DFT results

Within r2SCAN, Nb₄PtC₂ in Cmcm is found to have an average Nb Bader charge of 1.42 e, an average Pt Bader charge of -1.82 e and an average C Bader charge of -1.92 e.
Within r2SCAN, NbCoB₄ in P6/mmm is found to have an average Nb Bader charge of 1.48 e, an average Co Bader charge of 0.44 e and an average B Bader charge of -0.48 e.
Within r2SCAN, Co₅Al₃ in Cmmm is found to have an average Co Bader charge of -1.17 e and an average Al Bader charge of 1.95 e.
chromium diantimonide (CrSb₂) in Pnnm was studied in r2SCAN, where its average Cr Bader charge equals 0.74 e and its average Sb Bader charge equals -0.37 e.
Within r²SCAN+rVV10, AuS2Br2 in P-1 is found to have an average Au Bader charge of 0.46 e, an average S Bader charge of 0.02 e and an average Br Bader charge of -0.25 e.
Mn₃F₁₀ in P1̄ was studied in r²SCAN+U, where its average Mn Bader charge equals 2.11 e and its average F Bader charge equals -0.63 e.
Within r²SCAN+U, LiWO₃ in C2/m is found to have an average Li Bader charge of 0.90 e, an average W Bader charge of 2.77 e and an average O Bader charge of -1.22 e.
CrTi₃S₈ in R3̄m was studied in r²SCAN+rVV10, where its average Cr Bader charge equals 1.39 e, its average Ti Bader charge equals 1.84 e and its average S Bader charge equals -0.87 e.
Within r2SCAN, Ba₃In₅ in Cmcm is found to have an average Ba Bader charge of 1.17 e and an average In Bader charge of -0.70 e.
Within r2SCAN, Ti2Pd5Pt5 in C2/m is found to have an average Ti Bader charge of 1.67 e, an average Pd Bader charge of -0.14 e and an average Pt Bader charge of -0.53 e.
PbMnBr₆ in P3̄1m was studied in r²SCAN+U+rVV10, where its average Pb Bader charge equals 1.19 e, its average Mn Bader charge equals 1.43 e and its average Br Bader charge equals -0.44 e.
Within r2SCAN, La₅Sn₂Sb in I4/mcm is found to have an average La Bader charge of 1.07 e, an average Sn Bader charge of -1.72 e and an average Sb Bader charge of -1.88 e.